r²SCAN gives interstitial titanium diffusion in zinc-blende ZnTe (F-43m) (charge state +2, unpaired electrons: 2) a migration barrier (in all three dimensions) of 1.28 eV. HSE06 on a learned potential's paths gives strontium vacancy migration in SrCuSi4O10 (strontium copper tetrasilicate) (P4/ncc) (ion charge: 2, path: the easiest) a migration barrier of 2.81 eV. HSE06 predicts that interstitial oxygen diffusion in hexagonal boron nitride (charge state -2) (remark: this method missed its lab check) has a migration barrier (within the (0 0 1) plane) of 0.34 eV. r²SCAN gives interstitial sulfur diffusion in diamond-cubic germanium (Fd-3m) (charge state 0) a migration barrier (in all three dimensions) of 1.43 eV. HSE06 gives interstitial platinum diffusion in hexagonal lanthana (P-3m1) (charge state +2) a migration barrier (within the (0 0 1) plane) of 2.00 eV. HSE06 predicts that interstitial bromine diffusion in zinc-blende boron arsenide (charge state -1) (remark: this method missed its lab check) has a migration barrier (in all three dimensions) of 1.11 eV. r²SCAN predicts that migration of the Ga_Zn–V_Zn pair in zinc-blende ZnS (F-43m) (charge state -1) has a migration barrier (in all three dimensions) of 1.63 eV and a top of the highest hop in which the guest moves of 1.63 eV. r²SCAN on a learned potential's paths gives interstitial silicon diffusion in cubic magnesium silicide (path: the easiest) a migration barrier of 1.12 eV. RPA+ on HSE06's orbitals gives migration of the F_N–V_N pair in wurtzite gallium nitride (charge state +3) (remark: The guest and the vacancy have formal charges of one sign, so they may repel, and be kept together only by the definition; this method missed its lab check) a migration barrier (within the (0 0 1) plane) of 3.46 eV. HSE06 predicts that interstitial germanium diffusion in ordered zinc-blende InGaAs2 (P-4m2) (charge state +2) has a migration barrier (within the (0 0 1) plane) of 1.16 eV. HSE06 predicts that B migration by the interstitial mechanism in HfO2 (polar orthorhombic, charge +3) (remark: this method missed its lab check) has a migration barrier (along [0 0 1]) of 0.68 eV. CCSD(T) embedded in RPA+ gives interstitial zinc diffusion in bulk 2H-molybdenum disulphide (charge state +2) (remark: The program warned of gap_may_close; this method missed its lab check) a migration barrier (within the (0 0 1) plane) of 0.52 eV. r²SCAN predicts that B migration by the vacancy mechanism in CoSi2 (Fm-3m) (fluorite-type, on Si's site, paired with a vacancy of Si) has a migration barrier (in all three dimensions) of 1.42 eV and a top of the highest hop in which the guest moves of 1.42 eV. r²SCAN gives interstitial gold diffusion in zinc-blende aluminum arsenide (F-43m) (charge state -1) a migration barrier (in all three dimensions) of 0.79 eV. r²SCAN+rVV10 on a learned potential's paths predicts that interstitial scandium diffusion in Sc2Te3 (scandium(III) telluride) (Fddd) (ion charge: 3, path: the easiest) has a migration barrier of 1.93 eV. r²SCAN gives interstitial tantalum diffusion in zinc-blende ZnSe (charge state +2, unpaired electrons: 3) (remark: If the spin changes on the way, to 1 unpaired electrons, the barrier in r2SCAN could be as low as 1.30 eV; this method missed its lab check) a migration barrier (in all three dimensions) of 1.67 eV. HSE06 gives interstitial bromine diffusion in zinc-blende gallium antimonide (F-43m) (charge state -1) (remark: In r2SCAN, at the highest saddle, a mostly filled level lies 0.26 eV above the host's conduction edge, so with that method's gap the defect may not hold this charge there) a migration barrier (in all three dimensions) of 0.83 eV. RPA+ on HSE06's orbitals predicts that interstitial titanium diffusion in zinc-blende gallium arsenide (charge state +1, unpaired electrons: 3) has a migration barrier (in all three dimensions) of 1.56 eV. HSE06 gives Zr migration by the interstitial mechanism in SnO2 (P42/mnm) (rutile, charge +4) a migration barrier (along [0 0 1]) of 1.28 eV. CCSD(T) embedded in RPA+ gives interstitial chlorine diffusion in zircon-type ZrSiO4 (charge state +1) (remark: this method missed its lab check) a migration barrier (along [0 0 1]) of 0.27 eV. RPA+ on HSE06's orbitals predicts that Cr migration by the interstitial mechanism in Si (diamond-cubic, charge +1, unpaired electrons: 5) has a migration barrier (in all three dimensions) of 0.76 eV. r²SCAN gives interstitial aluminum diffusion in bulk 2H-tungsten diselenide (P6_3/mmc) (charge state +1) a migration barrier (within the (0 0 1) plane) of 1.30 eV and a upper bound on the migration barrier (in all three dimensions) of 3.47 eV. r²SCAN on a learned potential's paths gives interstitial arsenic diffusion in ZrCoAs (Pnma) (path: the easiest) a migration barrier of 1.05 eV. HSE06 predicts that C migration by the interstitial mechanism in Ga2O3 (C2/m) (β-phase, charge 0) has a migration barrier (along [0 1 0]) of 1.79 eV.